α-cristobalite SiO₂(101) surface with 4.9 single silanols/nm², etch step (*O)3Si(NH2) + H2O(g) → (*O)3Si(OH) + NH3(g) (H2O replacing NH2), computational cell spanning 1.63 nm² in the surface plane by transition-state theory on RPBE//r²SCAN+rVV10 (remark: r2SCAN+rVV10 missed its lab check on barriers) -> log₁₀[r(1 Torr, 25 °C)/s⁻¹] for reaction from the gas phase (r per free site) -15.8, log₁₀[r(1 Torr, 250 °C)/s⁻¹] for reaction from the gas phase (r per free site) -7.9, log₁₀[r(1 Torr, 600 °C)/s⁻¹] for reaction from the gas phase (r per free site) -3.5, log₁₀ of the surface reaction rate constant k (s⁻¹) from the adsorbed state at 25 °C -10.9, log₁₀ of the surface reaction rate constant k (s⁻¹) from the adsorbed state at 250 °C -0.4, log₁₀ of the surface reaction rate constant k (s⁻¹) from the adsorbed state at 600 °C 5.2
Si(111), with one H on each top Si atom, etch step (*Si)SiCl3 + HF(g) → *SiH + SiCl3F(g) (HF breaking the last Si-Si back bond), 1.15 nm² cell by transition-state theory on rev-vdW-DF2//r²SCAN+rVV10 (remark: r2SCAN+rVV10 missed its lab check on barriers) -> log10 of the rate of passing over the activation barrier in s⁻¹ per available site, gas reactant at 1 Torr, 25 °C -22.5, log10 of the rate of passing over the activation barrier in s⁻¹ per available site, gas reactant at 1 Torr, 250 °C -11.7, log10 of the rate of passing over the activation barrier in s⁻¹ per available site, gas reactant at 1 Torr, 600 °C -5.8, log10 k (k in s⁻¹) at 25 °C, starting from the adsorbed state -16.2, log10 k (k in s⁻¹) at 250 °C, starting from the adsorbed state -4.4
2×1-reconstructed Si₀.₅Ge₀.₅(100) surface, one H per dimer atom, etch step (*Si)2(*SiH)GeH + H2O(g) → (*Si)(*SiH)GeH(OH) + *SiH (H2O breaking the Ge-Si back bond), bonded neighbors of one Ge in the initial state: H (1.54 Å), Si (2.40 Å), Si (2.41 Å), Si (2.44 Å), lateral cell area 1.22 nm² by transition-state theory on RPBE//r²SCAN+rVV10 (remark: r2SCAN+rVV10 missed its lab check on barriers; one random arrangement of the alloy) -> log10 of the rate of passing over the activation barrier in s⁻¹ per available site, gas reactant at 1 Torr, 25 °C -29.3, log10 of the rate of passing over the activation barrier in s⁻¹ per available site, gas reactant at 1 Torr, 250 °C -15.7, log10 of the rate of passing over the activation barrier in s⁻¹ per available site, gas reactant at 1 Torr, 600 °C -8.4